Computed values

When adsorbed CH<sub>3</sub>O on the rhodium (111) surface already bearing 1.9 methylcyclopentadienyl groups per square nanometer (cell cross-section 1.57 nm^2) is calculated with rev-vdW-DF2 (remark: this method missed its lab check on clean surfaces; the clean surface's cell may differ in width), the change in adsorbate binding energy from the clean surface (positive = weakened, negative = strengthened) is 0.16 eV.
We ran r2SCAN on antipolar orthorhombic (Pbca) ZrO<sub>2</sub> co-doped with 6.25 cat.% Ca and 12.5 cat.% Nb (σ = 0, single SQS configuration, Zr<sub>26</sub>Nb<sub>4</sub>Ca<sub>2</sub>O<sub>64</sub>) (remark: not checked against measurements) and found that its smallest pseudocubic lattice constant is 5.038 angstrom, its median of the three pseudocubic lattice parameters is 5.101 angstrom and its max(a<sub>pc</sub>, b<sub>pc</sub>, c<sub>pc</sub>) is 5.266 angstrom.
When the B-N interstitial pair in cubic molybdenum (Mo) [Im-3m, #229] (supercell, N<sub>sites</sub> = 108) is calculated with RPBE on rescaled r²SCAN geometries (remark: not checked against measurements; the interaction reaches far, so further shells and periodic images may matter; only an order of magnitude, with no vibrational entropy), the log₁₀ K<sub>eq</sub> for the pairing reaction X + Y ⇌ XY at 100 °C (dilute limit, concentrations normalized per host atom) is 5.8 and the log₁₀ K<sub>eq</sub> for the pairing reaction X + Y ⇌ XY at 400 °C (dilute limit, concentrations normalized per host atom) is 3.5.
We ran PBEsol on diffusion of the pair of substitutional Si and a vacancy on Ni sites along the Σ5 (310)[001] symmetric tilt grain boundary in CsCl-type NiAl (remark: not checked against measurements; a lower path may exist) and found that its migration energy along [001] is 0.84 eV.